Formula & Symmetry & System & Functional & Remark & Result & experiment \\
\hline
InSbSe3 & - & Ti dopant on an In site (Ti_In) in a sheet, substituted fraction x = 1/4 & r2SCAN & - & net μ_spin per cell 1 μB; largest local magnetic moment (spin contribution) 0.863 μB & - \\
t-hafnium oxide & - & (100) surface, 3.6 Å slab & WC & - & electron affinity (EA) 2.2 eV & HfO2 (phase not stated): electron affinity = 2.7 eV \\
ditantalum nitride & P-31m & Ga dopant on a Ta site (Ga_Ta), x_Ga = 16.7% & r2SCAN & - & average DOS within approximately ±0.4 eV of the Fermi level 0.321 states/eV per atom & - \\
In2AsSb & I-42d & (110) surface, 6.7 Å film & PET-OMAD-S (machine-learned potential) & - & surface energy per unit area 0.5 J m⁻² & - \\
ScRh2Pt & P4/mmm & Ag dopant on a Rh site (Ag_Rh), x_Ag = 12.5% & HSE06 & - & average DOS within approximately ±0.4 eV of the Fermi level 0.643 states/eV per atom & - \\
ZrCoPt2 & - & (100) slab, t_film ≈ 8 Å, surface ∥ parent {110}_tet & r2SCAN & - & workfunction 4.4 eV & - \\
KMnSbI6 & P312 & - & HSEsol & - & theoretical widest gap in the density of states around E_F 3.384 eV; theoretical gap between the highest occupied and lowest unoccupied levels 3.384 eV; largest local magnetic moment (spin contribution) 4.509 μB & - \\
ordered GaSe0.5S0.5 & R3m & free-standing 2D crystal, layer number N = 1 & r2SCAN+D3(BJ) & - & cleaving energy 0.3 J m⁻² & - \\
Mg2CdSe2Te & Cmc21 & (100) surface, 13.0 Å slab & PBEsol+D3 & doubtful: it includes the strain energy of another functional's geometry & surface energy per unit area 0.6 J m⁻² & - \\
La5Cu4Zn & P4/mmm & (110) surface, 10.2 Å slab & HSEsol & - & workfunction 2.9 eV & - \\
NbOBrI2 & C2/m & neutral Nb-on-I antisite (Nb_I) (1-fold site), 30-atom host supercell & HSE06 & - & theoretical gap between the highest occupied and lowest unoccupied levels 0.978 eV & - \\
Nb6Mo5Al & C2/m & neutral vacancy on the Nb sublattice (V_Nb) (next to 1 Al, 7 Mo and 6 Nb), 24-atom host supercell & OFR2 & - & average DOS within approximately ±0.4 eV of the Fermi level 0.796 states/eV per atom & - \\
BaInSnH & P3m1 & - & PBEsol & - & ΔE_f -0.5 eV per atom & - \\
Hf2SnSe6 & P-31m & free-standing 2D crystal, thickness of 2 layers & HSE06+D3 & - & cleaving energy 0.2 J m⁻² & - \\
Hf2ZrSe2Te4 & P3m1 & As dopant on a Se site (As_Se) (next to 3 Zr), substituted fraction x = 1/8 & r2SCAN+D3(BJ) & - & unit-cell edge length a 3.896 Å; c-axis lattice parameter 19.74 Å; avg. dopant–NN distance (3 neighbors) 2.636 Å; volumetric strain based on volume per atom -0.676 % & - \\
ZrSHBr & R3m & free-standing 2D crystal, layer number N = 1 & HSE06+D3(BJ) & - & theoretical bandgap energy 3.0 eV & - \\
Ta2RuPt & I4/mmm & (100) surface, 6.1 Å film & r2SCAN & - & theoretical bandgap energy 0.0 eV & - \\
Mg2TaN3 & - & (100) film, about 10 Å thick ({11-20} on the underlying hexagonal axes), with Cd for the outermost Mg & r2SCAN & - & electron affinity (EA) 3.2 eV & - \\
γ-InSe & R3m & Al substituting for In (site 2 of 2), 25% Al & LDA & - & theoretical widest gap in the density of states around E_F 0.604 eV; theoretical gap between the highest occupied and lowest unoccupied levels 0.604 eV & undoped InSe (γ, R3m): band gap = 1.25 eV (single crystal, 298 K, PL peak energy, exfoliated multilayer flake about 20 nm thick, photoluminescence) \\
RuNi4Si10 & C2/m & Pt dopant on a Ni site (Pt_Ni) (site 2 of 2), substituted fraction x = 1/12 & HSE06 & - & ΔE_sub -0.4 eV & - \\
RbTlS5 & Cm & neutral vacancy on the Tl sublattice (V_Tl), 28-atom host supercell & LDA & - & net μ_spin per cell 1 μB; largest local magnetic moment (spin contribution) 0.152 μB & - \\
HfZrCo2Ni2In2 & P-4m2 & - & SevenNet-l3i5 (machine-learned potential) & - & HfCoNiIn–ZrCoNiIn mixing energy (F-43m endmembers as reference) -0.688 meV atom⁻¹ & - \\
nickel stannate & R-3 & (10-11) surface, 8.6 Å slab & PBEsol & - & E_vac − E_VBM 6.0 eV & - \\
ordered HfTa1.5Nb1.5C4 & C2/m & Zr dopant on a Hf site (Zr_Hf), substituted fraction x = 1/4 & HSE03 & - & average DOS within approximately ±0.4 eV of the Fermi level 0.274 states/eV per atom & - \\
chalcopyrite silver gallium selenide & - & Cl dopant on a Se site (Cl_Se), substituted fraction x = 1/16 & r2SCAN & - & unit-cell edge length a 6.021 Å; c-axis lattice parameter 11.15 Å; avg. dopant–NN distance (4 neighbors) 2.743 Å; volumetric strain based on volume per atom 1.526 % & - \\
La4Te2SeS & P2/m & neutral O interstitial, 32-atom cell & PBEsol & - & average DOS within approximately ±0.4 eV of the Fermi level 0.520 states/eV per atom & - \\
Ir5Pt & Cmmm & (100) surface, 7.7 Å slab & r2SCAN+SOC & - & workfunction 5.6 eV & - \\
magnesium orthosilicate & P-3m1 & Na dopant on a Mg site (Na_Mg) (site 1 of 2), substituted fraction x = 1/12 & HSE06 & doubtful: it includes the strain energy of another functional's geometry & ΔE_sub 5.3 eV & - \\
YIrO4 & P21/c & (001) surface, 7.2 Å slab & r2SCAN & - & theoretical direct band gap 0.201 eV & - \\
AgIn5 & P4/mmm & (110) surface, 6.9 Å film & PBEsol & - & surface energy per unit area 0.5 J m⁻² & - \\
Hf5Pd3 & P4/mmm & (110) surface, 6.9 Å slab & r2SCAN+SOC & - & average DOS within approximately ±0.2 eV of the Fermi level 1.064 states/eV per atom & - \\
RuAl2 & Fddd & Pb substituting for Ru, 1 in 8 & PET-OMAD-S (machine-learned potential) & - & ΔE_sub 5.9 eV & - \\